Calculated properties

formula	symmetry	case	functional	remark	result
cubic IrSrP	P2₁3	holes in the valence band	HSE06+SOC	-	S at carrier concentration 1e+18 cm⁻³ and T = 300 K 4 μV/K; S at carrier concentration 1e+19 cm⁻³ and T = 300 K 4 μV/K; S at carrier concentration 1e+20 cm⁻³ and T = 300 K 4 μV/K; S at carrier concentration 1e+21 cm⁻³ and T = 300 K 5 μV/K
tetragonal ZrHfGe₂O₈	I4̄m2	holes in the valence band	HSE06+SOC	-	S at carrier concentration 1e+18 cm⁻³ and T = 300 K 730 μV/K; S at carrier concentration 1e+19 cm⁻³ and T = 300 K 532 μV/K; S at carrier concentration 1e+20 cm⁻³ and T = 300 K 337 μV/K; S at carrier concentration 1e+21 cm⁻³ and T = 300 K 157 μV/K
tetragonal MoCaO₄	I4₁/amd	holes in the valence band	HSE06+SOC	The holes are so heavy that they may hop rather than move in bands, which the calculation assumes	S at carrier concentration 1e+18 cm⁻³ and T = 300 K 778 μV/K; S at carrier concentration 1e+19 cm⁻³ and T = 300 K 580 μV/K; S at carrier concentration 1e+20 cm⁻³ and T = 300 K 382 μV/K; S at carrier concentration 1e+21 cm⁻³ and T = 300 K 192 μV/K
YAgTe2	P-421m	electrons	r²SCAN+SOC	The undoped crystal's own electrons and holes change the coefficient by 10 μV/K or more up to 10¹⁸ per cm³ at 900 K, and the second set's often at heavier doping and lower temperature too. Those values hang on the gap, and on giving electrons and holes the same relaxation time. r2SCAN usually makes a gap too narrow. HSE06 gives these bands a gap of 1.38 eV	S at carrier concentration 1e+18 cm⁻³ and T = 300 K -452 μV/K; S at carrier concentration 1e+19 cm⁻³ and T = 300 K -262 μV/K; S at carrier concentration 1e+20 cm⁻³ and T = 300 K -129 μV/K; S at carrier concentration 1e+21 cm⁻³ and T = 300 K -56 μV/K
orthorhombic ZnCa₃O₄	Pmn2₁	holes in the valence band	r²SCAN+SOC	-	S at carrier concentration 1e+18 cm⁻³ and T = 300 K 752 μV/K; S at carrier concentration 1e+19 cm⁻³ and T = 300 K 553 μV/K; S at carrier concentration 1e+20 cm⁻³ and T = 300 K 354 μV/K; S at carrier concentration 1e+21 cm⁻³ and T = 300 K 153 μV/K
Ba2SmSbO6	Fm-3m	electrons	r²SCAN+SOC	-	S at carrier concentration 1e+18 cm⁻³ and T = 300 K -380 μV/K; S at carrier concentration 1e+19 cm⁻³ and T = 300 K -194 μV/K; S at carrier concentration 1e+20 cm⁻³ and T = 300 K -97 μV/K; S at carrier concentration 1e+21 cm⁻³ and T = 300 K -43 μV/K
triclinic Ti₃Sc₄O₁₂	P1	n-type carriers	r²SCAN+SOC	-	S at carrier concentration 1e+18 cm⁻³ and T = 300 K -672 μV/K; S at carrier concentration 1e+19 cm⁻³ and T = 300 K -475 μV/K; S at carrier concentration 1e+20 cm⁻³ and T = 300 K -281 μV/K; S at carrier concentration 1e+21 cm⁻³ and T = 300 K -110 μV/K
monoclinic TeSe₂	P2₁	n-type carriers	r²SCAN+SOC	The undoped crystal's own electrons and holes change the coefficient by 10 μV/K or more up to 10¹⁹ per cm³ at 900 K, and the second set's often at heavier doping and lower temperature too. Those values hang on the gap, and on giving electrons and holes the same relaxation time. r2SCAN usually makes a gap too narrow. HSE06 gives these bands a gap of 1.25 eV	S at carrier concentration 1e+18 cm⁻³ and T = 300 K -503 μV/K; S at carrier concentration 1e+19 cm⁻³ and T = 300 K -312 μV/K; S at carrier concentration 1e+20 cm⁻³ and T = 300 K -157 μV/K; S at carrier concentration 1e+21 cm⁻³ and T = 300 K -51 μV/K
cubic In₂Pd₂O₇	Fd3̄m	holes in the valence band	r²SCAN+SOC	-	S at carrier concentration 1e+18 cm⁻³ and T = 300 K 672 μV/K; S at carrier concentration 1e+19 cm⁻³ and T = 300 K 475 μV/K; S at carrier concentration 1e+20 cm⁻³ and T = 300 K 288 μV/K; S at carrier concentration 1e+21 cm⁻³ and T = 300 K 136 μV/K
trigonal Tm₂O₂S	P3̄m1	holes in the valence band	r²SCAN+SOC	-	S at carrier concentration 1e+18 cm⁻³ and T = 300 K 563 μV/K; S at carrier concentration 1e+19 cm⁻³ and T = 300 K 368 μV/K; S at carrier concentration 1e+20 cm⁻³ and T = 300 K 189 μV/K; S at carrier concentration 1e+21 cm⁻³ and T = 300 K 65 μV/K
HP-KB₃O₅	-	holes in the valence band	HSE06+SOC	The holes are so heavy that they may hop rather than move in bands, which the calculation assumes	S at carrier concentration 1e+18 cm⁻³ and T = 300 K 700 μV/K; S at carrier concentration 1e+19 cm⁻³ and T = 300 K 501 μV/K; S at carrier concentration 1e+20 cm⁻³ and T = 300 K 305 μV/K; S at carrier concentration 1e+21 cm⁻³ and T = 300 K 120 μV/K
rhombohedral SmRbO₂	R3̄m	holes in the valence band	r²SCAN+SOC	-	S at carrier concentration 1e+18 cm⁻³ and T = 300 K 776 μV/K; S at carrier concentration 1e+19 cm⁻³ and T = 300 K 579 μV/K; S at carrier concentration 1e+20 cm⁻³ and T = 300 K 387 μV/K; S at carrier concentration 1e+21 cm⁻³ and T = 300 K 215 μV/K
trigonal Ca₃TeSe₂	P3̄m1	n-type carriers	r²SCAN+SOC	-	S at carrier concentration 1e+18 cm⁻³ and T = 300 K -494 μV/K; S at carrier concentration 1e+19 cm⁻³ and T = 300 K -298 μV/K; S at carrier concentration 1e+20 cm⁻³ and T = 300 K -123 μV/K; S at carrier concentration 1e+21 cm⁻³ and T = 300 K -32 μV/K
BaSnGe3O9	P-6c2	holes	r²SCAN+SOC	-	S at carrier concentration 1e+18 cm⁻³ and T = 300 K 728 μV/K; S at carrier concentration 1e+19 cm⁻³ and T = 300 K 529 μV/K; S at carrier concentration 1e+20 cm⁻³ and T = 300 K 331 μV/K; S at carrier concentration 1e+21 cm⁻³ and T = 300 K 137 μV/K
Ba6Y2W3O18	R-3m	electrons	HSE06+SOC	-	S at carrier concentration 1e+18 cm⁻³ and T = 300 K -711 μV/K; S at carrier concentration 1e+19 cm⁻³ and T = 300 K -513 μV/K; S at carrier concentration 1e+20 cm⁻³ and T = 300 K -314 μV/K; S at carrier concentration 1e+21 cm⁻³ and T = 300 K -114 μV/K
delafossite AlCuO₂	R3̄m	holes in the valence band	HSE06+SOC	-	S at carrier concentration 1e+18 cm⁻³ and T = 300 K 804 μV/K; S at carrier concentration 1e+19 cm⁻³ and T = 300 K 606 μV/K; S at carrier concentration 1e+20 cm⁻³ and T = 300 K 408 μV/K; S at carrier concentration 1e+21 cm⁻³ and T = 300 K 213 μV/K
tetragonal Mg₅TeSe₄	I4̄m2	holes in the valence band	HSE06+SOC	-	S at carrier concentration 1e+18 cm⁻³ and T = 300 K 628 μV/K; S at carrier concentration 1e+19 cm⁻³ and T = 300 K 431 μV/K; S at carrier concentration 1e+20 cm⁻³ and T = 300 K 241 μV/K; S at carrier concentration 1e+21 cm⁻³ and T = 300 K 66 μV/K
rhombohedral SnS₂	R3̄m	holes in the valence band	r²SCAN+SOC	-	S at carrier concentration 1e+18 cm⁻³ and T = 300 K 682 μV/K; S at carrier concentration 1e+19 cm⁻³ and T = 300 K 484 μV/K; S at carrier concentration 1e+20 cm⁻³ and T = 300 K 285 μV/K; S at carrier concentration 1e+21 cm⁻³ and T = 300 K 94 μV/K
post-perovskite SnCaO₃	-	n-type carriers	r²SCAN+SOC	-	S at carrier concentration 1e+18 cm⁻³ and T = 300 K -360 μV/K; S at carrier concentration 1e+19 cm⁻³ and T = 300 K -174 μV/K; S at carrier concentration 1e+20 cm⁻³ and T = 300 K -51 μV/K
trigonal Pt₂AgSe₃	P3̄m1	holes in the valence band	r²SCAN+SOC	The undoped crystal's own electrons and holes change the coefficient by 10 μV/K or more up to 10¹⁹ per cm³ at 300 K, up to 10²⁰ at 600 K and up to 10²¹ at 900 K, and the second set's often at heavier doping and lower temperature too. Those values, of which some even have their sign reversed, hang on the gap, and on giving electrons and holes the same relaxation time. r2SCAN usually makes a gap too narrow. HSE06 gives these bands a gap of 0.55 eV	S at carrier concentration 1e+18 cm⁻³ and T = 300 K -36 μV/K; S at carrier concentration 1e+19 cm⁻³ and T = 300 K 468 μV/K; S at carrier concentration 1e+20 cm⁻³ and T = 300 K 299 μV/K; S at carrier concentration 1e+21 cm⁻³ and T = 300 K 118 μV/K
cubic Bi₂Mg₆PN	Fm3̄m	n-type carriers	r²SCAN+SOC	The undoped crystal's own electrons and holes change the coefficient by 10 μV/K or more up to 10¹⁸ per cm³ at 900 K, and the second set's often at heavier doping and lower temperature too. Those values hang on the gap, and on giving electrons and holes the same relaxation time. r2SCAN usually makes a gap too narrow. HSE06 gives these bands a gap of 0.61 eV	S at carrier concentration 1e+18 cm⁻³ and T = 300 K -330 μV/K; S at carrier concentration 1e+19 cm⁻³ and T = 300 K -206 μV/K; S at carrier concentration 1e+20 cm⁻³ and T = 300 K -79 μV/K
orthorhombic Ba₂OI₂	Ibam	n-type carriers	r²SCAN+SOC	-	S at carrier concentration 1e+18 cm⁻³ and T = 300 K -416 μV/K; S at carrier concentration 1e+19 cm⁻³ and T = 300 K -224 μV/K; S at carrier concentration 1e+20 cm⁻³ and T = 300 K -74 μV/K
monoclinic Rb₂GeSe₃	C2/m	n-type carriers	HSE06+SOC	-	S at carrier concentration 1e+18 cm⁻³ and T = 300 K -498 μV/K; S at carrier concentration 1e+19 cm⁻³ and T = 300 K -302 μV/K; S at carrier concentration 1e+20 cm⁻³ and T = 300 K -129 μV/K; S at carrier concentration 1e+21 cm⁻³ and T = 300 K -36 μV/K
rhombohedral SnBi₂CaO₆	R3	n-type carriers	HSE06+SOC	-	S at carrier concentration 1e+18 cm⁻³ and T = 300 K -599 μV/K; S at carrier concentration 1e+19 cm⁻³ and T = 300 K -402 μV/K; S at carrier concentration 1e+20 cm⁻³ and T = 300 K -211 μV/K; S at carrier concentration 1e+21 cm⁻³ and T = 300 K -63 μV/K